Simulation summary

Crystal, Space group, Case, Theory, Result
HfSnS3, Pnma, -, "G0W0 from r2SCAN, with spin-orbit coupling where it matters, averaged at 300 K, over all directions", average electron effective mass (G0W0) 0.64 m₀
YNiGa₄, Cmcm, spin-orbit: if heavy, "phonons alone in r2SCAN, at 300 K", "intrinsic (phonon-limited) resistivity ρ at room temperature 21.81 micro-ohm cm; electronic mean free path ℓ at room temperature from r²SCAN, with any spin–orbit coupling correction included 7.8 nm"
Sn(PO4)(OH), P-1, -, "G0W0 from r2SCAN, before the exciton", calculated G₀W₀ quasiparticle gap (excitonic effects neglected) 6.80 eV
MoCr3, Cmcm, (100) surface, r2SCAN, surface energy per unit area 2.67 J/m^2